First-principles data

Formula; Case; Functional; Remark; Mean bond distance of the stretching bonds [Å]
otherwise H-covered Si(110); band of the antisymmetric Si-Cl stretch of Cl bonded to Si (2 modes per cell) at the reacting site after the step SiCl4(g) → SiCl3* + Cl* (at two bonded surface atoms (bare Si and bare Si)), 1.3 nm² cell; DFT-PBEsol; the product may have lower forms; 2.053